## alpha-aluminum(III) oxide, Ca_Al-V_O pair, global-minimum configuration found for each charge state
DFT (r2SCAN) results
remark: the supercell may bias an open shell's anisotropy; not checked against measurements
slope of the formation energy with tensile biaxial strain in the (001) plane (charge 0): -279 meV/%
slope of the formation energy with tensile strain under uniaxial stress along [100] (charge 0, minimum over orientations): -117 meV/%
slope of the formation energy with tensile strain under uniaxial stress along [100] (charge 0, maximum over orientations): -72 meV/%

## monoclinic hafnium(IV) oxide, In_Hf-Li_i pair, global-minimum configuration found for each charge state
HSEsol results
remark: the supercell may bias an open shell's anisotropy; not checked against measurements
slope of the formation energy with tensile biaxial strain in the (001) plane (charge +1, Fermi level at the valence band top): -97 meV/%
slope of the formation energy with tensile strain under uniaxial stress along [100] (charge +1, Fermi level at the valence band top): -54 meV/%